{"formula": "Ca3NbO5", "sg": "P1", "xc": "DFT-r2SCAN", "density [g/cm³]": 4.16, "formation energy ΔE_cp relative to the most competing phases [meV/atom]": 102, "atomisation energy per atom [eV atom⁻¹]": 6.06}
{"formula": "ScGaO", "sg": "P4/nmm", "xc": "DFT-r2SCAN", "density [g/cm³]": 4.53, "formation energy ΔE_cp relative to the most competing phases [meV/atom]": 147, "atomisation energy per atom [eV atom⁻¹]": 5.46, "electronic DOS g(E_F) [per eV per atom]": 0.34}
{"formula": "Zr2PON", "sg": "Pbca", "xc": "r2SCAN+rVV10", "density [g/cm³]": 5.62, "formation energy ΔE_cp relative to the most competing phases [meV/atom]": 5, "atomisation energy per atom [eV atom⁻¹]": 6.91}
{"formula": "WCo6Si", "sg": "P-6m2", "xc": "DFT-r2SCAN", "density [g/cm³]": 10.65, "formation energy ΔE_cp relative to the most competing phases [meV/atom]": 195, "atomisation energy per atom [eV atom⁻¹]": 5.05, "electronic DOS g(E_F) [per eV per atom]": 0.49}
{"formula": "Ni3Ti-type HfPt3", "xc": "DFT-r2SCAN", "density [g/cm³]": 19.70, "formation energy ΔE_cp relative to the most competing phases [meV/atom]": -148, "atomisation energy per atom [eV atom⁻¹]": 7.00, "electronic DOS g(E_F) [per eV per atom]": 0.09}
{"formula": "PtHfIrO6", "sg": "Pmn21", "xc": "DFT-r2SCAN", "density [g/cm³]": 10.78, "formation energy ΔE_cp relative to the most competing phases [meV/atom]": 55, "atomisation energy per atom [eV atom⁻¹]": 5.76}
{"formula": "Sn2MoO4", "sg": "Pbcn", "xc": "r2SCAN+rVV10", "density [g/cm³]": 6.48, "formation energy ΔE_cp relative to the most competing phases [meV/atom]": 145, "atomisation energy per atom [eV atom⁻¹]": 5.09}
{"formula": "Mn3Co2Ge5", "sg": "Cmmm", "xc": "DFT-r2SCAN", "density [g/cm³]": 7.31, "formation energy ΔE_cp relative to the most competing phases [meV/atom]": 92, "atomisation energy per atom [eV atom⁻¹]": 3.94, "electronic DOS g(E_F) [per eV per atom]": 0.36}
{"formula": "Ge2MoN4", "sg": "P63", "xc": "DFT-r2SCAN", "density [g/cm³]": 4.26, "formation energy ΔE_cp relative to the most competing phases [meV/atom]": 321, "atomisation energy per atom [eV atom⁻¹]": 4.62}
{"formula": "Hf3IrC2", "sg": "P63/mmc", "xc": "DFT-r2SCAN", "density [g/cm³]": 14.49, "formation energy ΔE_cp relative to the most competing phases [meV/atom]": 167, "atomisation energy per atom [eV atom⁻¹]": 7.81, "electronic DOS g(E_F) [per eV per atom]": 0.35}
{"formula": "CuNiHfO4", "sg": "P4/nmm", "xc": "r2SCAN+U", "density [g/cm³]": 7.80, "formation energy ΔE_cp relative to the most competing phases [meV/atom]": 248, "electronic DOS g(E_F) [per eV per atom]": 0.10}
{"formula": "Mn5O8", "sg": "P4332", "xc": "r2SCAN+U", "density [g/cm³]": 4.63, "formation energy ΔE_cp relative to the most competing phases [meV/atom]": 45, "measured": "Mn5O8 (monoclinic, C2/m): density = 4.85 g/cm³ (293 K)"}
{"formula": "monoclinic NbTe2", "xc": "r2SCAN+rVV10", "density [g/cm³]": 7.23, "formation energy ΔE_cp relative to the most competing phases [meV/atom]": -52, "atomisation energy per atom [eV atom⁻¹]": 4.47, "electronic DOS g(E_F) [per eV per atom]": 0.37, "measured": "density = 7.6 g/cm³"}
{"formula": "Sc2Re", "sg": "Pm", "xc": "DFT-r2SCAN", "density [g/cm³]": 7.33, "formation energy ΔE_cp relative to the most competing phases [meV/atom]": 44, "atomisation energy per atom [eV atom⁻¹]": 5.35, "electronic DOS g(E_F) [per eV per atom]": 0.77}
{"formula": "Mn2AlO2F3", "sg": "Cc", "xc": "r2SCAN+U", "density [g/cm³]": 4.30, "formation energy ΔE_cp relative to the most competing phases [meV/atom]": 109}
{"formula": "Cu2WO6", "sg": "P-1", "xc": "DFT-r2SCAN", "density [g/cm³]": 6.24, "formation energy ΔE_cp relative to the most competing phases [meV/atom]": 149, "atomisation energy per atom [eV atom⁻¹]": 4.87}